the transition state of the gas-phase silylation YCp3 + SiH4 → Y(SiH3)Cp2 + CpH, singlet path | ωB97X-D3(BJ) | bond-forming H···C distance: 1.28 Å | Mayer bond order of the incipient H···C bond: 0.53
alpha-quartz SiO2 (P3221), Hf on Si's site next to Hf on Si's site, charge -1, spin 1/2, about C1 symmetry, nucleus: Hf with 4 O at 1.95 to 1.98 Å, part of the defect and with the most spin | HSE06 (remark: hardly checked against measurements for such a metal; the orbital term is left out, and may be large; the isotropic part lacks core polarization) | ¹⁷⁷Hf Fermi contact hyperfine interaction: 364 MHz | ¹⁷⁷Hf anisotropic hyperfine parameter b (A∥ = a + 2b): 12.0 MHz
4H-silicon carbide (P63mc), carbon–sulfur defect pair (C_i–S_C), at the h site of C, total magnetic moment 1 μ_B for q = +1 and 0 μ_B for q = 0, metastable configuration for q = 0 | r2SCAN (remark: from an extrapolated curve; such barriers missed their lab check, and real ones can be far lower) | classical hole-capture energy barrier from the crossing of the configuration-coordinate curves, initial charge 0: 0.51 eV
amorphous HfO2 with one added Na atom, net charge +1, mean of the cells | PBEsol on r2SCAN geometries (remark: not checked against measurements; a learned potential made the glass; a lower path may be missing) | ΔE‡ for 10 Å migration from the lowest-energy site: 2.51 eV
titanium monosilicide (TiSi) (Pnma), zinc diffusion via vacancies, substituting for Si, with an Si vacancy partner, cell setting b < c < a | RPBE on r2SCAN geometries (remark: not checked against measurements) | solute–vacancy binding energy (positive = attractive): -0.04 eV
amorphous multicomponent oxide with In, Ga and Zn cations in a mole ratio of 2:1:3, Zn atom (bonded to 4 O; 3.07 Å from the defect) at an O vacancy (charge 0; the missing O was bonded to 1 Ga and 2 Zn; nearest metals Ga at 1.4 Å, Zn at 1.5 Å, Zn at 2.1 Å, Zn at 3.1 Å and In at 3.5 Å) | LAK on r2SCAN geometries (remark: such values missed their lab check; a learned potential made the glass) | ⁶⁷Zn quadrupole coupling constant (C_Q): 31.3 MHz
InGaZnO4 (amorphous, low density, 5.24 g/cm³), In atom (bonded to 5 O; 3.49 Å from the defect) at an O vacancy with one H 2.5 Å away (charge -1; as H on metal; the missing O was bonded to 1 In and 2 Zn; the metals nearest to the vacant site are Zn at 1.2 Å, In at 1.9 Å, Zn at 2.8 Å, Ga at 3.1 Å and Ga at 3.4 Å) | LAK on r2SCAN geometries (remark: such values missed their lab check, which had only other elements; a learned potential made the glass; metals trap two of the electrons, and in HSE06 such forms are almost never as stable as charge +1) | C_Q (e²qQ/h) of ¹¹⁵In: -291 MHz
nickel disilicide (NiSi2) (Fm-3m), C1 fluorite lattice, fully relaxed shear along [11-2] on the (111) plane | r2SCAN | separation of the neighboring silicon atoms pulled apart most when sheared to 0% strain: 2.692 Å | separation of the neighboring silicon atoms pulled apart most when sheared to 1.4% strain: 2.705 Å | separation of the neighboring silicon atoms pulled apart most when sheared to 3.5% strain: 2.725 Å | separation of the neighboring silicon atoms pulled apart most when sheared to 7% strain: 2.756 Å | separation of the neighboring silicon atoms pulled apart most when sheared to 10.5% strain: 2.787 Å | separation of the neighboring silicon atoms pulled apart most when sheared to 14% strain: 2.821 Å